r²SCAN run on beta-ditantalum nitride finished: electronic DOS in a window of about ±0.2 eV centered on the Fermi energy = 0.314 states/eV per atom
r²SCAN run on GaSb in P4/mmm finished: electronic DOS in a window of about ±0.2 eV centered on the Fermi energy = 0.431 states/eV per atom, ⟨vF⟩ = 11.54 10⁵ m/s
PBEsol run on CeAlGe in I41md, +3% uniaxial strain along [100], other dimensions held finished: electronic DOS in a window of about ±0.2 eV centered on the Fermi energy = 2.287 states/eV per atom, spin polarization around the Fermi energy = 79.37 %, maximum atom-resolved spin moment = 0.721 Bohr magnetons, total energy per atom referenced to zero strain = 6.733 meV/atom, uniaxial stress (+ tensile, − compressive) = 3.247 GPa
PBE run on L10 PtPd finished: electronic DOS in a window of about ±0.2 eV centered on the Fermi energy = 1.778 states/eV per atom